Calculated properties

HSE06 hybrid DFT run on marcasite-type RuP2 in Pnnm, (100) face, slab thickness = 7.7 Å (remark: doubtful: the step to a band edge, which was taken from another method's bands, may not hold here) finished: work function = 5.1 eV
DFT (PBEsol) run on CaF2-type CoSi2, (111) face, slab thickness = 15.3 Å finished: work function = 5.2 eV [experiment: CoSi2 (Fm-3m): work function 4.4 eV (approximate mid-value of reported values)]
DFT (PBEsol) run on Cu5Zn2 in R-3m, (11-20) surface, 3.9 Å film finished: work function = 3.8 eV
DFT-LDA run on Al in Fm-3m, (001) surface, 10.0 Å film finished: work function = 4.5 eV [experiment: work function 4.41 eV (fcc, (001) face)]
r2SCAN meta-GGA run on FeSi-type PtAl, (001) face, slab thickness = 9.8 Å finished: work function = 4.5 eV
DFT (PBE) run on Zr2CN in P-3m1, (10-10) face, slab thickness = 11.2 Å finished: work function = 3.0 eV
DFT-LDA run on BaSnGe2 in Cmcm, (001) face, slab thickness = 10.4 Å finished: work function = 3.8 eV
DFT (PBE) run on ZrTi3N4 in R-3m, (11-20) surface, 7.7 Å film finished: work function = 2.9 eV